## TaScN2O in Cmmm, No. 65
MACE-MPA-0+D3(BJ) (machine-learned potential) results
bulk modulus: 138 GPa